O vacancy with added N near the interface of nitrided SiO2 on the polar faces of 4H-SiC, d = 0.9 Å into nitrided a-SiO2, interface 1 (4H-SiC Si face, (0001)) | HISS (remark: one site in one model; shallow levels aren't counted; its rebonding leaves an atom further out short of a bond) | q(EF = E_VBM), 4H-SiC: 1 e | thermodynamically stable charge state with the Fermi level at the 4H-SiC CBM: -1 e
V_Si near the Al2O3/4H-SiC(0001) interface, SiC side of interface 2 between C-face 4H-SiC(000-1) and Al2O3, depth 1.4 Å, site with bonds to 4 C | TASK (remark: one site in one model; shallow levels aren't counted; the defect moves or rebonds away from this site; includes a wider rearrangement of the stack) | q(EF = E_VBM), 4H-SiC: 2 e | thermodynamically stable charge state with the Fermi level at the 4H-SiC CBM: 0.00 e